compound & symmetry & functional & result \\
\hline
V2SiO4 & Fd-3m & HSE06 hybrid DFT & calculated lowest direct bandgap 3.07 eV; ρ 4.65 g cm⁻³; formation energy with respect to competing phases -41 meV atom⁻¹ \\
ordered Mg0.5Zn0.5Be2N2 & P2/m, No. 10 & r2SCAN meta-GGA & G 140 GPa; E 342 GPa \\
Ga2SiO5 & Pnma, No. 62 & r2SCAN meta-GGA & formation energy -2.42 eV atom⁻¹ \\
Cr5Co3P4 & Pm & r2SCAN meta-GGA & magnetic moment 0.00 Bohr magnetons per atom \\